r²SCAN gives Pt₃RhTi [C2/m] an average Ti Bader charge of 1.63 e, an average Rh Bader charge of -0.07 e and an average Pt Bader charge of -0.52 e.
r²SCAN gives Ti₂ScSr₃O₉ [P3̄m1] an enthalpy of formation of -3.33 eV per atom.
r²SCAN predicts that FrAuS [Cmcm] has a non-SOC r2SCAN band gap of 2.06 eV.
r²SCAN predicts that ZnRhLaSi₂ [I4̄m2] has an optical dielectric constant (real part, 633 nm) of 3.6 and an optical dielectric constant (imaginary part, 633 nm) of 16.